Crystal	Space group	System	Theory	Surface energy per unit area [J m-2]
LiSiBO4	I-4	(100) facet	r²SCAN+rVV10	1.39